Compound	Space group	Theory	Result
RbTi3Bi3Te	R-3m	DFT-r2SCAN	density 7.30 g/cm³; cohesive energy 3.46 eV/atom; states at Fermi level 0.416 per eV per atom
HfZrPdH2	I4mm	DFT-r2SCAN	density 9.91 g/cm³; energy above competing phases 78 meV/atom; states at Fermi level 0.63 per eV per atom
Ti4B4CN	R-3m	DFT-r2SCAN	density 4.77 g/cm³; energy above competing phases 61 meV/atom; cohesive energy 6.80 eV/atom; states at Fermi level 0.27 per eV per atom
K2B4O7	P-1	r²SCAN+rVV10	density 2.37 g/cm³; energy above competing phases 25 meV/atom; cohesive energy 6.19 eV/atom
Te3I2	C2/m	optB86b-vdW	density 5.49 g/cm³; energy above competing phases 117 meV/atom; states at Fermi level 0.09 per eV per atom
Ca9P	P-3m1	DFT-r2SCAN	density 1.58 g/cm³; energy above competing phases 40 meV/atom; cohesive energy 2.51 eV/atom; states at Fermi level 0.49 per eV per atom
Ga4SiS4	Pa-3	r²SCAN+rVV10	density 3.91 g/cm³; energy above competing phases 23 meV/atom; cohesive energy 3.92 eV/atom
FrBaRhH6	F-43m	DFT-r2SCAN	density 5.13 g/cm³; energy above competing phases 28 meV/atom